Computed values

[r2SCAN] Ra2LaSbO6 in R-3, -1.5% uniaxial strain along [11-20] (remark: doubtful): uniaxial stress, positive in tension = -2.300 GPa
[PBEsol] alpha-germanium nitride, uniaxial [11-20] strain of +2.4%, laterally clamped: uniaxial stress, positive in tension = 7.002 GPa
[r²SCAN+D3(BJ)] β-vanadium pentoxide in P21/m, monoclinic, +2.4% [100] uniaxial strain (remark: doubtful): uniaxial stress, positive in tension = 3.377 GPa
[r2SCAN] Ti3InN in Pm-3m, cubic, +4.5% [001] uniaxial strain: uniaxial stress, positive in tension = 1.678 GPa
[SOGGA] SrHgSi in P63/mmc, hexagonal, +1.6% [0001] uniaxial strain (remark: doubtful: the k-mesh, or the interpolation on it, may be too coarse): uniaxial stress, positive in tension = 0.740 GPa
[r2SCAN] BaSr2CaSe4 in P2/m, -3% uniaxial strain along [100], other dimensions held: uniaxial stress, positive in tension = -2.588 GPa
[r²SCAN+D3(BJ)] In4N3As in P3m1, trigonal, -3.6% [0001] uniaxial strain: uniaxial stress, positive in tension = -4.833 GPa
[MACE-MPA-0 (machine-learned potential)] WRu4Al3 in I4/mmm, tetragonal, -1.5% [100] uniaxial strain: uniaxial stress, positive in tension = -5.605 GPa
[HSE06] VCo3Al2 in P4/mmm, tetragonal, -1.2% [001] uniaxial strain (remark: doubtful): uniaxial stress, positive in tension = 0.839 GPa
[PBEsol] MgAs2O6 in P-31m, -2.4% uniaxial strain along [11-20], other dimensions held: uniaxial stress, positive in tension = -8.951 GPa
[rVV10] ZrTiSnS6 in P3m1, +1% uniaxial strain along [11-20]: uniaxial stress, positive in tension = 1.141 GPa
[r2SCAN] Ga2Sb in P63/mmc, hexagonal, -1.2% [0001] uniaxial strain: uniaxial stress, positive in tension = -0.354 GPa
[r2SCAN] Ca2AgO6I in R3, rhombohedral, +4.5% [1-100] uniaxial strain: uniaxial stress, positive in tension = 4.159 GPa
[r2SCAN] delafossite PdCoO2, +1.5% [0001] uniaxial strain: uniaxial stress, positive in tension = 7.470 GPa
[r2SCAN] Au3Cu in Pm-3m, cubic, -3% [111] uniaxial strain: uniaxial stress, positive in tension = -2.980 GPa
[PBEsol] Hf2N2S in Immm, orthorhombic, -3.6% [010] uniaxial strain: uniaxial stress, positive in tension = -8.493 GPa
[r2SCAN] MnIr2 in Cmmm, orthorhombic, +1.2% [010] uniaxial strain (remark: doubtful: two programs disagree under PBEsol): uniaxial stress, positive in tension = 3.549 GPa
[r2SCAN] NaIrF6 in R-3, rhombohedral, -1.5% [1-100] uniaxial strain: uniaxial stress, positive in tension = -0.198 GPa
[r²SCAN-L] Ba2LaTaO6 in R-3, +1.6% uniaxial strain along [1-100] (remark: doubtful: the cells may differ in a second way, such as a distortion that only some of them made, so their differences needn't come from the stated change): uniaxial stress, positive in tension = 1.772 GPa
[MACE-MPA-0 (machine-learned potential)] Sn2CN4 in Aea2, orthorhombic, -1.2% [001] uniaxial strain: uniaxial stress, positive in tension = -1.069 GPa
[MACE-MPA-0+D3(BJ) (machine-learned potential)] AcZn2VN4 in I-42m, tetragonal, +2% [001] uniaxial strain: uniaxial stress, positive in tension = 1.726 GPa
[MS-B86bl] InGa3P3As in Amm2, +1% uniaxial strain along [001], other dimensions held: uniaxial stress, positive in tension = 1.398 GPa